{"compound": "monoclinic CrGeMnO6", "space_group": "Pm, no. 6", "method": "r²SCAN+U", "remark": "the magnetic order is undecided", "maximum on-site magnetic moment [μB]": 2.63, "saturation magnetic polarisation Js [T]": 0.00, "abs((N_↑ − N_↓)/(N_↑ + N_↓)) at EF [%]": 0.0, "energy change from FM to the most stable non-FM ordering [meV per magnetic atom]": -1}